Relaxed structures from a DFT study of these cases:
- MoO2Cl2 adsorbed on a full inhibitor layer of acetic acid (bound by AcOH → C2H3O2* + ½ H2; 5.2 per nm²) on bare cubic TaN(100), distorted
- the reaction [C2H3O2]* + MoO2Cl2 → Cl* + [C2H3O2]MoO2Cl* at a full inhibitor layer of acetic acid (bound by AcOH → C2H3O2* + ½ H2; 5.2 per nm²) on bare cubic TaN(100), distorted
- the reaction MoO2Cl2 → MoO2Cl* + Cl* at a full inhibitor layer of acetic acid (bound by AcOH → C2H3O2* + ½ H2; 5.2 per nm²) on bare cubic TaN(100), distorted
- MoO2Cl2 adsorbed on a full inhibitor layer of acetic acid (bound by AcOH → C2H3O2* + ½ H2; 5.2 per nm²), less one molecule per cell, on bare cubic TaN(100), distorted

They can include metastable forms and reference structures, such as a clean host or a free molecule. Learned potentials proposed many of the starting structures, and made any amorphous part.

A slab (C16Cl2H24MoN48O18Ta48), relaxed in r2SCAN+rVV10 with the first 32 atoms held:
157
Lattice="12.4087 0 0 0 12.4087 0 0 0 27.5" pbc="T T F"
N 0 0 6
N 3.102 0 6
N 6.204 0 6
N 9.306 0 6
Ta 1.551 1.551 6
Ta 4.653 1.551 6
Ta 7.755 1.551 6
Ta 10.858 1.551 6
N 0 3.102 6
N 3.102 3.102 6
N 6.204 3.102 6
N 9.306 3.102 6
Ta 1.551 4.653 6
Ta 4.653 4.653 6
Ta 7.755 4.653 6
Ta 10.858 4.653 6
N 0 6.204 6
N 3.102 6.204 6
N 6.204 6.204 6
N 9.306 6.204 6
Ta 1.551 7.755 6
Ta 4.653 7.755 6
Ta 7.755 7.755 6
Ta 10.858 7.755 6
N 0 9.306 6
N 3.102 9.306 6
N 6.204 9.306 6
N 9.306 9.306 6
Ta 1.551 10.858 6
Ta 4.653 10.858 6
Ta 7.755 10.858 6
Ta 10.858 10.858 6
N 4.644 1.373 8.076
N 10.852 1.368 8.075
N 1.545 1.73 8.075
N 7.743 1.726 8.078
Ta 3.267 3.108 8.134
Ta 9.469 3.095 8.132
N 1.538 4.468 8.074
N 7.752 4.481 8.079
N 4.652 4.837 8.07
N 10.849 4.828 8.073
Ta 2.92 6.205 8.125
Ta 9.128 6.221 8.111
N 4.649 7.578 8.071
N 10.865 7.587 8.086
N 1.535 7.939 8.08
N 7.729 7.942 8.075
Ta 3.264 9.311 8.136
N 1.536 10.671 8.092
N 7.739 10.677 8.084
N 4.651 11.04 8.074
N 10.849 11.023 8.096
Ta 2.92 12.4 8.127
Ta 9.128 12.401 8.12
Ta 9.462 9.3 8.17
Ta 0.148 12.405 8.248
Ta 6.347 0.001 8.271
Ta 6.046 3.103 8.27
Ta 12.251 3.096 8.284
Ta 0.15 6.202 8.252
Ta 6.349 6.207 8.265
Ta 6.04 9.311 8.275
Ta 12.261 9.31 8.319
N 9.335 0.011 10.286
Ta 1.487 1.471 10.291
Ta 7.687 1.467 10.299
Ta 10.915 1.641 10.302
Ta 4.718 1.655 10.297
N 3.058 3.099 10.308
N 9.254 3.104 10.296
Ta 4.71 4.566 10.289
Ta 10.92 4.557 10.296
Ta 1.502 4.722 10.291
Ta 7.686 4.744 10.293
N 3.138 6.207 10.281
N 9.332 6.172 10.269
Ta 1.479 7.688 10.299
Ta 7.697 7.682 10.297
Ta 4.704 7.847 10.297
Ta 10.896 7.781 10.303
N 3.038 9.304 10.312
Ta 4.697 10.766 10.302
Ta 10.913 10.795 10.306
Ta 1.467 10.916 10.317
Ta 7.675 10.949 10.312
N 3.129 12.399 10.28
N 9.279 9.312 10.367
N 6.059 0.001 10.492
N 12.299 0.016 10.469
N 0.123 3.099 10.52
N 6.328 3.109 10.497
N 6.071 6.216 10.48
N 12.312 6.175 10.469
N 6.323 9.308 10.5
N 0.053 9.289 10.594
O 10.641 7.496 12.339
O 1.689 1.15 12.352
O 7.772 1.144 12.381
O 4.644 2.002 12.388
O 10.76 1.989 12.371
O 10.777 4.24 12.376
O 4.627 4.254 12.381
O 1.633 5.059 12.376
O 7.698 5.083 12.388
O 1.667 7.309 12.354
O 7.68 7.335 12.381
O 4.613 8.169 12.382
O 4.61 10.42 12.382
O 1.667 11.309 12.402
O 7.709 11.304 12.384
Cl 10.75 11.031 12.836
C 1.934 0.037 12.917
C 1.741 6.191 12.945
C 7.775 0.017 12.972
C 4.602 3.128 12.969
C 10.652 3.111 12.951
C 7.544 6.212 12.951
C 4.566 9.295 12.971
C 11.068 7.725 13.496
O 11.999 8.557 13.718
H 3.726 0.077 13.943
C 2.664 0.076 14.213
H 6.005 6.114 14.344
H 9.976 6.075 14.263
C 10.287 3.112 14.398
H 9.202 3.25 14.447
C 2.01 6.215 14.414
C 7.095 6.213 14.377
C 7.909 0.019 14.458
C 4.475 3.143 14.459
H 3.094 6.141 14.544
C 4.403 9.295 14.453
C 10.453 6.979 14.635
H 8.972 0.129 14.695
H 3.419 3.293 14.701
H 3.331 9.351 14.675
H 2.432 0.991 14.75
H 1.674 7.155 14.849
H 2.451 11.609 14.819
H 7.378 0.867 14.888
H 4.799 2.199 14.889
H 10.547 2.165 14.861
H 10.76 3.946 14.914
H 5.036 3.976 14.878
H 1.552 5.357 14.903
H 7.5 5.362 14.921
H 7.341 7.151 14.867
H 4.798 8.379 14.884
H 4.88 10.17 14.89
Mo 12.016 10.234 14.884
H 7.564 11.486 14.879
H 9.715 7.624 15.117
H 11.206 6.749 15.388
O 1.201 9.888 15.389
Cl 12.006 0.102 15.468
O 10.879 9.675 16.006

A slab (C14Cl2H21MoN48O16Ta48), relaxed in r2SCAN+rVV10 with the first 32 atoms held:
150
Lattice="12.4087 0 0 0 12.4087 0 0 0 22.5" pbc="T T F"
N 0 0 6
N 3.102 0 6
N 6.204 0 6
N 9.306 0 6
Ta 1.551 1.551 6
Ta 4.653 1.551 6
Ta 7.755 1.551 6
Ta 10.858 1.551 6
N 0 3.102 6
N 3.102 3.102 6
N 6.204 3.102 6
N 9.306 3.102 6
Ta 1.551 4.653 6
Ta 4.653 4.653 6
Ta 7.755 4.653 6
Ta 10.858 4.653 6
N 0 6.204 6
N 3.102 6.204 6
N 6.204 6.204 6
N 9.306 6.204 6
Ta 1.551 7.755 6
Ta 4.653 7.755 6
Ta 7.755 7.755 6
Ta 10.858 7.755 6
N 0 9.306 6
N 3.102 9.306 6
N 6.204 9.306 6
N 9.306 9.306 6
Ta 1.551 10.858 6
Ta 4.653 10.858 6
Ta 7.755 10.858 6
Ta 10.858 10.858 6
N 10.907 4.866 8.027
N 10.858 7.559 8.03
Ta 0.16 0.011 8.09
Ta 2.908 0.004 8.124
N 4.644 1.357 8.06
N 7.774 1.728 8.077
N 1.538 4.475 8.051
N 7.697 4.458 8.058
N 4.682 4.82 8.057
N 4.658 7.568 8.078
N 1.575 7.923 8.054
N 7.792 7.931 8.077
Ta 3.277 9.287 8.115
N 7.761 10.671 8.066
N 4.65 11.029 8.075
Ta 9.168 12.401 8.094
N 10.839 1.426 8.18
N 1.541 1.716 8.156
Ta 3.242 3.105 8.151
Ta 6.034 3.082 8.249
Ta 12.23 3.113 8.178
Ta 9.48 3.157 8.176
Ta 2.947 6.183 8.184
Ta 9.142 6.163 8.153
Ta 9.509 9.301 8.157
Ta 12.25 9.297 8.173
N 1.56 10.693 8.177
Ta 6.36 12.405 8.247
Ta 0.184 6.213 8.255
Ta 6.377 6.218 8.252
Ta 6.062 9.296 8.261
N 10.878 11.011 8.27
N 9.286 0.059 10.193
Ta 10.863 4.676 10.237
Ta 10.898 7.865 10.235
N 12.395 0.082 10.281
Ta 7.637 1.481 10.281
Ta 4.673 1.611 10.29
Ta 4.66 4.524 10.293
Ta 7.767 4.739 10.277
Ta 1.512 4.752 10.273
N 3.179 6.203 10.348
N 9.379 6.264 10.339
Ta 1.561 7.646 10.27
Ta 7.722 7.664 10.296
Ta 4.738 7.839 10.298
N 3.083 9.294 10.308
N 9.341 9.411 10.341
Ta 4.749 10.742 10.294
Ta 7.716 10.937 10.272
N 3.09 12.395 10.315
N 9.295 3.046 10.366
N 12.38 3.033 10.389
N 3.008 3.094 10.377
N 6.111 6.168 10.449
N 12.322 6.241 10.427
N 0.034 9.362 10.36
N 6.311 3.119 10.471
N 6.371 9.293 10.478
Ta 1.539 10.849 10.508
N 6.065 12.399 10.471
Ta 1.575 1.599 10.588
Ta 10.881 11.033 10.68
Ta 10.774 1.58 10.806
O 10.627 0.085 12.135
O 10.87 4.664 12.33
O 7.863 11.291 12.349
O 7.785 1.131 12.357
O 1.454 1.37 12.402
O 4.608 1.937 12.362
O 4.569 4.189 12.388
O 1.566 5.07 12.361
O 7.83 5.071 12.371
O 1.602 7.323 12.358
O 7.785 7.325 12.382
O 10.942 7.996 12.356
O 4.716 8.156 12.387
O 4.843 10.402 12.372
Mo 0.175 12.179 12.435
O 11.15 10.208 12.618
O 10.763 2.458 12.688
C 7.935 0.009 12.935
C 1.654 6.197 12.94
Cl 1.99 10.613 12.91
C 4.51 3.054 12.958
C 7.814 6.194 12.959
C 4.841 9.284 12.963
C 10.836 3.653 13.09
C 11.155 9.009 13.069
C 8.274 0.018 14.386
C 4.251 3.013 14.427
C 1.895 6.191 14.416
C 5.028 9.29 14.445
H 9.367 0.067 14.456
C 7.809 6.201 14.455
C 11.396 8.847 14.53
H 3.174 2.863 14.558
C 10.902 3.849 14.569
H 2.961 5.991 14.563
H 6.105 9.256 14.638
H 10.967 4.905 14.821
H 6.835 6.561 14.793
H 8.562 6.901 14.82
H 11.52 7.797 14.781
H 12.264 9.44 14.821
Cl 12.296 12.36 14.821
H 7.857 0.898 14.871
H 4.756 2.161 14.876
H 4.545 3.945 14.903
H 7.985 5.204 14.851
H 1.339 5.386 14.893
H 1.656 7.157 14.853
H 4.567 8.413 14.894
H 4.628 10.207 14.873
H 7.935 11.512 14.868
H 11.765 3.298 14.951
H 10.021 3.4 15.029
H 10.547 9.269 15.074

A slab (C14Cl2H21MoN48O16Ta48), relaxed in r2SCAN+rVV10 with the first 32 atoms held:
150
Lattice="12.4087 0 0 0 12.4087 0 0 0 22.5" pbc="T T F"
N 0 0 6
N 3.102 0 6
N 6.204 0 6
N 9.306 0 6
Ta 1.551 1.551 6
Ta 4.653 1.551 6
Ta 7.755 1.551 6
Ta 10.858 1.551 6
N 0 3.102 6
N 3.102 3.102 6
N 6.204 3.102 6
N 9.306 3.102 6
Ta 1.551 4.653 6
Ta 4.653 4.653 6
Ta 7.755 4.653 6
Ta 10.858 4.653 6
N 0 6.204 6
N 3.102 6.204 6
N 6.204 6.204 6
N 9.306 6.204 6
Ta 1.551 7.755 6
Ta 4.653 7.755 6
Ta 7.755 7.755 6
Ta 10.858 7.755 6
N 0 9.306 6
N 3.102 9.306 6
N 6.204 9.306 6
N 9.306 9.306 6
Ta 1.551 10.858 6
Ta 4.653 10.858 6
Ta 7.755 10.858 6
Ta 10.858 10.858 6
N 10.861 1.36 8.044
Ta 9.118 0.01 8.131
N 4.673 1.366 8.071
N 7.734 1.747 8.073
Ta 3.244 3.067 8.133
N 1.541 4.452 8.054
N 7.762 4.486 8.075
N 4.633 4.827 8.07
N 10.869 4.821 8.061
Ta 2.913 6.201 8.139
Ta 9.157 6.22 8.126
N 4.617 7.59 8.083
N 10.906 7.583 8.066
N 1.542 7.943 8.062
N 7.742 7.936 8.072
Ta 9.478 9.283 8.146
Ta 3.242 9.352 8.132
N 7.755 10.673 8.07
N 4.69 11.043 8.073
N 10.819 11.019 8.073
Ta 0.162 12.374 8.105
Ta 2.939 12.384 8.123
N 1.55 1.653 8.174
Ta 9.478 3.084 8.156
Ta 12.267 3.075 8.239
Ta 0.169 6.196 8.249
Ta 6.37 0.002 8.271
Ta 6.035 3.11 8.262
Ta 6.339 6.21 8.255
Ta 6.037 9.302 8.263
Ta 12.28 9.337 8.292
N 1.56 10.713 8.278
Ta 7.713 1.47 10.297
Ta 4.733 1.659 10.296
Ta 10.855 1.668 10.261
N 3.063 3.066 10.304
N 9.242 3.129 10.312
Ta 1.505 4.648 10.277
Ta 4.704 4.591 10.292
Ta 10.933 4.58 10.274
Ta 7.699 4.744 10.292
N 3.153 6.183 10.304
N 9.364 6.196 10.299
Ta 1.515 7.618 10.295
Ta 7.705 7.664 10.291
Ta 4.743 7.831 10.302
Ta 10.911 7.834 10.286
N 3.079 9.285 10.306
N 9.253 9.296 10.301
Ta 10.922 10.735 10.295
Ta 4.729 10.757 10.286
Ta 7.711 10.959 10.296
N 3.078 12.397 10.32
N 9.377 12.4 10.3
N 12.389 12.405 10.315
N 0.124 3.017 10.441
N 6.084 0.009 10.487
N 6.337 3.113 10.479
N 6.092 6.202 10.507
N 12.313 6.183 10.464
N 0.115 9.252 10.527
N 6.352 9.31 10.473
Ta 1.488 10.839 10.679
Ta 1.541 1.438 10.838
O 10.722 2.033 12.319
O 1.6 4.969 12.344
O 7.844 1.135 12.371
O 4.715 1.995 12.363
O 4.613 4.243 12.364
O 10.871 4.272 12.353
O 7.815 5.079 12.377
O 1.612 7.219 12.364
O 7.816 7.333 12.376
O 10.801 8.118 12.377
O 4.703 8.191 12.389
O 4.766 10.44 12.358
O 10.739 10.364 12.353
O 7.837 11.292 12.375
O 1.864 1.81 12.628
C 7.961 0.01 12.949
C 10.761 3.141 12.926
C 1.682 6.09 12.935
C 4.63 3.113 12.955
C 7.878 6.206 12.958
C 4.782 9.324 12.962
C 10.733 9.25 12.953
Cl 1.809 10.101 13.012
Mo 1.176 12.4 13.105
O 11.993 0.074 13.621
C 8.342 0.014 14.391
H 9.438 0.033 14.42
C 4.51 3.102 14.438
C 10.634 3.113 14.413
C 1.934 6.073 14.407
C 8.091 6.206 14.437
C 10.601 9.275 14.44
C 4.928 9.362 14.446
H 3.018 6.016 14.543
H 9.171 6.255 14.609
H 3.462 2.891 14.67
H 9.569 3.05 14.653
H 9.533 9.267 14.678
H 5.985 9.543 14.664
H 11.127 2.226 14.806
H 11.038 10.19 14.836
H 7.965 0.905 14.888
H 5.088 2.282 14.858
H 11.038 4.023 14.851
H 4.801 4.062 14.858
H 1.492 5.189 14.861
H 7.711 5.29 14.882
H 1.577 6.99 14.87
H 7.634 7.084 14.89
H 4.629 8.416 14.891
H 11.059 8.392 14.88
H 4.353 10.195 14.851
H 7.995 11.52 14.888
Cl 2.671 0.145 14.957

A slab (C14Cl2H21MoN48O16Ta48), relaxed in r2SCAN+rVV10 with the first 32 atoms held:
150
Lattice="12.4087 0 0 0 12.4087 0 0 0 22.5" pbc="T T F"
N 0 0 6
N 3.102 0 6
N 6.204 0 6
N 9.306 0 6
Ta 1.551 1.551 6
Ta 4.653 1.551 6
Ta 7.755 1.551 6
Ta 10.858 1.551 6
N 0 3.102 6
N 3.102 3.102 6
N 6.204 3.102 6
N 9.306 3.102 6
Ta 1.551 4.653 6
Ta 4.653 4.653 6
Ta 7.755 4.653 6
Ta 10.858 4.653 6
N 0 6.204 6
N 3.102 6.204 6
N 6.204 6.204 6
N 9.306 6.204 6
Ta 1.551 7.755 6
Ta 4.653 7.755 6
Ta 7.755 7.755 6
Ta 10.858 7.755 6
N 0 9.306 6
N 3.102 9.306 6
N 6.204 9.306 6
N 9.306 9.306 6
Ta 1.551 10.858 6
Ta 4.653 10.858 6
Ta 7.755 10.858 6
Ta 10.858 10.858 6
N 10.914 4.862 8.025
N 10.857 7.558 8.031
Ta 0.162 0.014 8.089
Ta 2.906 0.004 8.126
N 4.646 1.353 8.061
N 7.774 1.726 8.078
Ta 3.246 3.103 8.145
N 1.542 4.476 8.05
N 7.694 4.453 8.059
N 4.68 4.82 8.059
Ta 9.146 6.15 8.148
N 4.664 7.562 8.078
N 1.575 7.925 8.054
N 7.797 7.921 8.08
Ta 3.28 9.28 8.113
N 7.762 10.67 8.065
N 4.65 11.026 8.077
Ta 9.171 12.4 8.094
N 10.84 1.428 8.181
N 1.544 1.718 8.157
Ta 6.034 3.082 8.249
Ta 12.235 3.112 8.18
Ta 9.478 3.159 8.178
Ta 2.948 6.186 8.188
Ta 9.512 9.3 8.154
Ta 12.253 9.296 8.177
N 1.562 10.692 8.172
Ta 6.361 12.403 8.249
Ta 0.186 6.214 8.252
Ta 6.378 6.212 8.262
Ta 6.065 9.292 8.257
N 10.882 11.011 8.269
N 9.289 0.058 10.194
Ta 10.863 4.675 10.234
Ta 10.904 7.866 10.235
N 12.396 0.083 10.28
Ta 7.637 1.477 10.283
Ta 4.674 1.609 10.289
Ta 4.668 4.525 10.295
Ta 7.761 4.738 10.281
Ta 1.511 4.754 10.271
N 3.179 6.2 10.349
N 9.377 6.265 10.334
Ta 1.563 7.649 10.27
Ta 7.718 7.66 10.3
Ta 4.737 7.836 10.299
N 3.086 9.296 10.307
N 9.346 9.412 10.337
Ta 4.754 10.741 10.294
Ta 7.718 10.938 10.271
N 3.094 12.395 10.316
N 9.297 3.044 10.365
N 12.38 3.031 10.389
N 3.01 3.095 10.369
N 12.322 6.241 10.424
N 0.035 9.364 10.363
N 6.315 3.114 10.474
N 6.108 6.168 10.461
N 6.373 9.291 10.476
Ta 1.542 10.851 10.503
N 6.066 12.397 10.474
Ta 1.576 1.597 10.589
Ta 10.883 11.033 10.681
Ta 10.775 1.58 10.808
O 10.633 0.086 12.136
O 10.87 4.665 12.328
O 7.867 11.288 12.348
O 7.788 1.127 12.359
O 1.457 1.375 12.402
O 4.605 1.935 12.361
O 4.57 4.186 12.389
O 1.564 5.07 12.36
O 7.83 5.069 12.374
O 1.603 7.323 12.359
O 7.785 7.323 12.386
O 10.946 7.998 12.357
O 4.715 8.156 12.388
O 4.849 10.401 12.372
Mo 0.182 12.181 12.433
O 11.156 10.209 12.619
O 10.765 2.46 12.689
C 7.94 0.005 12.936
C 1.658 6.196 12.939
Cl 1.998 10.617 12.907
C 4.504 3.051 12.957
C 7.809 6.192 12.962
C 4.842 9.283 12.963
C 10.841 3.655 13.089
C 11.167 9.009 13.069
C 8.278 0.013 14.387
C 4.235 3.005 14.424
C 1.914 6.19 14.412
C 5.027 9.289 14.446
H 9.371 0.074 14.456
H 3.167 2.799 14.547
H 2.994 6.069 14.543
C 7.782 6.196 14.459
C 11.442 8.847 14.524
C 10.916 3.853 14.568
H 6.1 9.202 14.641
H 0.003 9.297 14.747
H 10.991 4.909 14.816
H 6.771 6.468 14.776
H 8.463 6.957 14.84
H 11.424 7.796 14.8
Cl 12.307 12.367 14.819
H 7.852 0.887 14.875
H 4.779 2.181 14.881
H 11.775 3.295 14.947
H 4.478 3.952 14.9
H 8.029 5.216 14.856
H 1.423 5.342 14.886
H 1.613 7.132 14.864
H 4.524 8.436 14.898
H 4.669 10.225 14.868
H 7.949 11.502 14.866
H 10.032 3.412 15.032
H 10.709 9.417 15.097

A slab (C14Cl2H21MoN48O16Ta48), relaxed in r2SCAN+rVV10 with the first 32 atoms held:
150
Lattice="12.4087 0 0 0 12.4087 0 0 0 22.5" pbc="T T F"
N 0 0 6
N 3.102 0 6
N 6.204 0 6
N 9.306 0 6
Ta 1.551 1.551 6
Ta 4.653 1.551 6
Ta 7.755 1.551 6
Ta 10.858 1.551 6
N 0 3.102 6
N 3.102 3.102 6
N 6.204 3.102 6
N 9.306 3.102 6
Ta 1.551 4.653 6
Ta 4.653 4.653 6
Ta 7.755 4.653 6
Ta 10.858 4.653 6
N 0 6.204 6
N 3.102 6.204 6
N 6.204 6.204 6
N 9.306 6.204 6
Ta 1.551 7.755 6
Ta 4.653 7.755 6
Ta 7.755 7.755 6
Ta 10.858 7.755 6
N 0 9.306 6
N 3.102 9.306 6
N 6.204 9.306 6
N 9.306 9.306 6
Ta 1.551 10.858 6
Ta 4.653 10.858 6
Ta 7.755 10.858 6
Ta 10.858 10.858 6
N 1.54 4.463 8.048
N 10.89 4.861 8.026
N 10.861 7.552 8.026
N 1.559 7.914 8.048
Ta 0.158 0 8.09
N 4.634 1.344 8.057
N 7.773 1.716 8.075
N 7.698 4.454 8.06
N 4.68 4.814 8.054
N 4.656 7.557 8.073
N 7.772 7.935 8.062
Ta 3.267 9.271 8.122
N 7.756 10.662 8.067
N 4.636 11.019 8.073
Ta 2.898 12.402 8.121
Ta 9.166 12.387 8.094
N 10.836 1.415 8.175
N 1.534 1.709 8.151
Ta 3.242 3.099 8.171
Ta 6.029 3.071 8.227
Ta 9.476 3.148 8.179
Ta 12.224 3.108 8.176
Ta 0.184 6.198 8.23
Ta 2.945 6.177 8.21
Ta 6.377 6.217 8.231
Ta 9.134 6.174 8.171
Ta 9.496 9.285 8.169
Ta 12.238 9.294 8.169
N 1.555 10.679 8.179
Ta 6.353 12.395 8.247
Ta 6.05 9.291 8.256
N 10.865 10.999 8.269
N 9.273 0.045 10.193
Ta 10.842 4.661 10.235
Ta 10.875 7.849 10.23
N 12.382 0.064 10.278
Ta 7.619 1.467 10.278
Ta 4.65 1.592 10.287
Ta 4.63 4.507 10.292
Ta 1.537 4.728 10.271
Ta 7.798 4.72 10.277
Ta 1.585 7.632 10.268
Ta 7.747 7.654 10.286
Ta 4.723 7.821 10.292
N 3.071 9.282 10.32
Ta 4.734 10.726 10.296
Ta 7.7 10.922 10.273
N 3.081 12.376 10.317
N 9.28 3.025 10.383
N 12.37 3.014 10.382
N 2.993 3.067 10.399
N 6.291 3.115 10.445
N 6.13 6.149 10.413
N 3.195 6.185 10.379
N 9.388 6.248 10.367
N 12.333 6.221 10.393
N 0.024 9.338 10.35
N 9.33 9.409 10.354
N 6.36 9.27 10.466
Ta 1.53 10.832 10.506
N 6.052 12.383 10.468
Ta 1.561 1.577 10.593
Ta 10.868 11.018 10.679
Ta 10.758 1.572 10.805
O 10.618 0.073 12.132
O 10.88 4.649 12.33
O 7.846 11.279 12.35
O 7.768 1.119 12.354
O 1.441 1.35 12.407
O 4.606 1.917 12.359
O 4.559 4.168 12.387
O 1.568 5.05 12.358
O 7.841 5.059 12.369
O 1.601 7.303 12.356
O 7.789 7.314 12.373
O 10.934 7.982 12.353
O 4.713 8.132 12.381
O 4.836 10.378 12.372
Mo 0.164 12.158 12.432
O 11.15 10.193 12.614
O 10.773 2.444 12.689
C 1.664 6.176 12.936
Cl 1.985 10.603 12.909
C 7.921 12.406 12.934
C 4.505 3.033 12.956
C 7.846 6.186 12.952
C 4.842 9.257 12.959
C 10.865 3.638 13.091
C 11.158 8.993 13.065
C 8.266 0.012 14.383
H 9.36 0.075 14.447
C 4.253 2.986 14.427
C 1.933 6.173 14.406
C 7.967 6.193 14.443
C 5.033 9.27 14.441
H 3.019 6.099 14.523
C 11.423 8.828 14.521
H 3.192 2.754 14.562
C 10.954 3.833 14.568
H 6.086 9.491 14.635
H 9.022 6.341 14.688
H 11.238 4.855 14.807
H 11.498 7.774 14.775
H 12.334 9.37 14.782
Cl 12.287 12.341 14.82
H 7.842 0.887 14.87
H 4.822 2.176 14.879
H 4.48 3.94 14.896
H 7.64 5.245 14.862
H 1.484 5.303 14.883
H 7.405 7.025 14.864
H 1.602 7.101 14.866
H 4.78 8.307 14.876
H 4.438 10.069 14.882
H 7.943 11.502 14.868
H 11.663 3.112 14.979
H 9.98 3.612 15.01
H 10.617 9.302 15.085

A slab (C14Cl2H21MoN48O16Ta48), relaxed in r2SCAN+rVV10 with the first 32 atoms held:
150
Lattice="12.4087 0 0 0 12.4087 0 0 0 22.5" pbc="T T F"
N 0 0 6
N 3.102 0 6
N 6.204 0 6
N 9.306 0 6
Ta 1.551 1.551 6
Ta 4.653 1.551 6
Ta 7.755 1.551 6
Ta 10.858 1.551 6
N 0 3.102 6
N 3.102 3.102 6
N 6.204 3.102 6
N 9.306 3.102 6
Ta 1.551 4.653 6
Ta 4.653 4.653 6
Ta 7.755 4.653 6
Ta 10.858 4.653 6
N 0 6.204 6
N 3.102 6.204 6
N 6.204 6.204 6
N 9.306 6.204 6
Ta 1.551 7.755 6
Ta 4.653 7.755 6
Ta 7.755 7.755 6
Ta 10.858 7.755 6
N 0 9.306 6
N 3.102 9.306 6
N 6.204 9.306 6
N 9.306 9.306 6
Ta 1.551 10.858 6
Ta 4.653 10.858 6
Ta 7.755 10.858 6
Ta 10.858 10.858 6
N 1.528 4.453 8.046
N 10.875 4.831 8.047
N 10.882 7.553 8.027
N 1.566 7.912 8.039
Ta 2.921 0.009 8.11
N 4.662 1.367 8.066
N 10.858 1.364 8.057
N 7.759 1.728 8.079
N 7.733 4.463 8.056
N 4.677 4.82 8.052
Ta 9.132 6.181 8.143
N 4.641 7.575 8.093
N 7.766 7.938 8.079
Ta 3.274 9.316 8.114
N 7.764 10.66 8.063
N 4.667 11.036 8.074
Ta 0.175 12.392 8.096
N 1.54 1.685 8.161
Ta 3.234 3.093 8.169
Ta 9.47 3.098 8.173
Ta 12.251 3.08 8.204
Ta 0.181 6.187 8.23
Ta 2.951 6.169 8.171
Ta 6.365 6.217 8.246
Ta 9.492 9.29 8.159
Ta 12.241 9.315 8.171
N 1.569 10.691 8.153
N 10.85 11.018 8.198
Ta 6.379 12.398 8.246
Ta 9.153 12.391 8.18
Ta 6.039 3.093 8.25
Ta 6.051 9.299 8.27
Ta 10.902 4.672 10.246
Ta 10.842 7.797 10.212
N 3.087 0 10.301
Ta 7.668 1.487 10.311
Ta 4.701 1.623 10.289
Ta 10.769 1.754 10.279
N 9.2 3.161 10.35
Ta 4.634 4.547 10.29
Ta 1.516 4.669 10.27
Ta 7.731 4.734 10.291
N 9.349 6.22 10.331
Ta 1.558 7.593 10.265
Ta 7.699 7.691 10.302
Ta 4.751 7.808 10.311
N 0.084 9.203 10.339
N 3.075 9.259 10.265
N 9.328 9.364 10.35
Ta 4.735 10.721 10.286
Ta 7.761 10.963 10.312
N 9.389 0.018 10.365
N 12.341 0.12 10.385
N 2.994 3.011 10.371
N 0.098 3.055 10.389
N 3.184 6.185 10.352
N 12.336 6.206 10.422
N 6.292 3.122 10.471
N 6.101 6.169 10.473
N 6.352 9.31 10.493
Ta 1.487 10.844 10.506
Ta 11.069 10.821 10.522
N 6.077 12.391 10.451
Ta 1.53 1.428 10.752
O 10.814 2.264 12.297
O 10.893 4.491 12.329
O 1.574 5.013 12.347
O 10.888 7.887 12.33
O 4.619 10.42 12.348
O 7.681 1.145 12.376
O 4.622 1.937 12.363
O 4.544 4.188 12.379
O 7.819 5.081 12.373
O 1.59 7.266 12.354
O 7.804 7.335 12.375
O 4.583 8.172 12.381
O 1.671 10.612 12.381
O 7.72 11.304 12.374
O 11.275 10.072 12.492
O 1.42 1.216 12.582
Mo 0.294 11.943 12.599
C 10.882 3.359 12.914
C 1.64 6.139 12.934
C 4.483 9.309 12.948
C 7.636 0.018 12.964
C 4.506 3.056 12.955
C 7.883 6.207 12.954
C 11.188 8.902 13.011
Cl 10.588 12.386 13.765
C 7.359 0.008 14.428
C 4.261 3.013 14.426
C 10.957 3.319 14.402
C 1.846 6.126 14.413
C 8.119 6.209 14.429
C 4.147 9.365 14.396
C 11.44 8.792 14.467
H 3.14 9.79 14.478
H 6.271 12.362 14.541
H 3.21 2.741 14.572
H 2.918 5.992 14.583
H 9.202 6.242 14.578
H 11.756 2.639 14.702
H 0.009 9.229 14.69
H 10.031 2.885 14.787
H 11.108 4.316 14.808
H 11.375 7.757 14.792
H 4.187 8.378 14.85
H 7.719 0.922 14.892
H 4.859 2.227 14.883
H 4.458 3.977 14.887
H 1.328 5.282 14.865
H 7.739 5.297 14.882
H 1.541 7.07 14.858
H 7.686 7.096 14.887
H 4.82 10.054 14.906
H 7.808 11.544 14.894
Cl 1.015 11.656 14.905
H 10.72 9.42 14.998
